Computed values

Au-Ag-In compound AuAgIn₂ (#6) by N12 → density of states within about 0.2 eV of the Fermi energy 0.283 states/eV per atom, ⟨vF⟩ 10.76 10⁵ m/s
V5Mo2 (R-3m) by LDA → calculated band-gap energy 0.0 eV
MoW3 (Immm), +2% biaxial strain in the (010) plane by SCAN+rVV10 → density of states within about 0.2 eV of the Fermi energy 0.451 states/eV per atom, ⟨vF⟩ 7.672 10⁵ m/s, strain energy Es 18.03 meV atom⁻¹, mean in-plane normal stress in the tension-positive convention 9.783 GPa
Br1 I2 Sc1 (#12) by DD-r2SCANH → calculated band-gap energy 2.9 eV
HfSeTe (F-43m) by r2SCAN → K0 37 GPa
PtSeTe (C2/m) by r2SCAN+SOC → density of states within about 0.2 eV of the Fermi energy 0.344 states/eV per atom
As1 In5 P2 Sb2 (#119) by HSE06 → electron effective mass 0.03 m0
cadmium mercury zinc selenide (CdHg₂Zn₂Se₅) (#160), biaxial ε∥ = +3.6%, (0001) plane by PBEsol → average volume per atom 27 Å³ per atom
lead chromium fluoride (PbCrF₆) (#148), with the lattice vectors of PbMoF₆ by PBEsol (remark: doubtful) → largest atomic spin magnetic moment 1.699 μB
Cu1 La1 O1 Se1 (#129) by r2SCAN → lowest ω_opt(Γ) (< 0 if imaginary) 41.80 cm-1
Al4 As4 In1 Sb1 (#160) by PET-OMat-S (machine-learned potential) (remark: without LO-TO splitting) → highest-frequency Γ mode without LO–TO splitting 364 cm-1
LuInO3 (Imma) by LAK → calculated minimum vertical band gap 2.726 eV